Simulation summary

1. baddeleyite (ZrO2), Ge substituting for Zr (GeZr), net spin 0 μB at charge 0 and 1 μB at charge -1: HISS (remark: one charge is never the lowest (negative U)) ΔQ in the one-dimensional configuration coordinate diagram (0/-1) 4.89 amu^½ Å, peak atomic displacement for the 0/-1 charge-state pair 0.58 angstrom
2. β-ZrF4(100) with one added ZrF4 unit, reaction Zr(CH3)3* + F* + Al(CH3)3(g) → Zr(CH3)4* + AlF(CH3)2(g) at the added Zr atom (originally bonded to 6 F), 1.54 nm² cell: r2SCAN+rVV10 (remark: not checked against measurements) ΔE_rxn for the ligand-uptake step 0.77 eV